Simulation summary

r2SCAN+rVV10 run on lithium azide (LiN3) (C2/m) finished: atomization energy per atom = 4.22 eV per atom
r2SCAN+rVV10 run on lithium hydroxide (LiOH) (P4/nmm) finished: atomization energy per atom = 3.93 eV per atom [measured: cohesive energy = 266.48 kcal/mol (single crystal, atomization enthalpy at 298.15 K)]